Computed values

At the r2SCAN+rVV10 level, ZrCs4Te4 [#137] shows a cell volume per atom of 51 Å³/atom.